Simulation summary

amorphous SiO$_{2}$ with 4.1 OH/nm², those unreacted O-H bonds that were held in place (5 per cell) around the step O-H* + SiMe3(OEt) → O-SiMe3* + EtOH, 1.5 nm² cell
functional: finite-field PBEsol
remark: not checked against measurements; one small patch, and a learned potential made the glass; the product may have lower forms; each bond is taken as a local mode
combined infrared band strength of their stretches following the step, for polarisation normal to the surface: 98 km/mol